Simulation summary

formula	symmetry	functional	result
monoclinic GaAlO3	-	AFQMC on cohesion (against r2SCAN)	correction by AFQMC to the cohesive energy 0.01 eV per atom
RbLiHfO3	No. 63	r2SCANh	magnetic moment 0.0 μB per atom